[DFT (PBEsol)] hexagonal VNbC₂ (P6̄m2), (112̄0) facet, d_slab = 9.1 Å: WF = 3.91 eV
[DFT (PBEsol)] HfSnS₄, chlorine dopant on a sulfur site (Cl_{S}) (next to 2 Hf and 1 Sn) in a sheet, x_Cl = 12.5% (remark: doubtful): WF = 5.32 eV
[DFT (LDA)] orthorhombic TiSi (Cmmm), (100) facet, d_slab = 9.0 Å: WF = 4.11 eV
[DFT (PBEsol)] tetragonal Zr₂PdZn (P4/mmm), (110) facet, d_slab = 4.8 Å: WF = 4.41 eV
[DFT (PBEsol)] rock-salt HfN, (001) facet, d_slab = 9.0 Å: WF = 2.23 eV; vs expt.: HfN (Fm-3m): work function 3.7 eV
[DFT (PBEsol)] orthorhombic CoCu₃ (Cmcm), (001) facet, d_slab = 3.5 Å: WF = 4.82 eV
[DFT (PBE)] RhSi (P21/c), (010) surface, 9.2 Å film: WF = 4.55 eV
[r2SCAN+rVV10] orthorhombic TiOCl (Pmmn), ultrathin sheet, 1-layer (remark: doubtful): WF = 5.11 eV
[DFT (PBE)] ZrSn2 (Fddd), (010) surface, 9.7 Å film: WF = 4.22 eV
[DFT (PBE)] orthorhombic ordered TaAs₀.₅P₀.₅ (Imm2), (100) facet, d_slab = 6.8 Å: WF = 4.79 eV
[PBE+D3(BJ)] trigonal VS₂ (P3̄m1), ultrathin sheet, number of layers: 3: WF = 5.53 eV
[DFT (PBEsol)] NiAs-type PtSn (P6₃/mmc), (112̄0) facet, d_slab = 6.2 Å: WF = 4.67 eV
[DFT (r2SCAN)] B20 RhGe (P2₁3), (001) facet, d_slab = 7.3 Å: WF = 4.57 eV
[DFT (PBEsol)] rhombohedral CoRu (R3̄m), (112̄0) facet, d_slab = 7.7 Å: WF = 4.53 eV
[DFT (PBEsol)] tetragonal MoGeSi (I4mm), (110) facet, d_slab = 6.9 Å: WF = 4.29 eV
[DFT (PBE)] orthorhombic ordered Hf₀.₅Ti₀.₅Si (Pmc2₁), (010) facet, d_slab = 15.4 Å: WF = 3.94 eV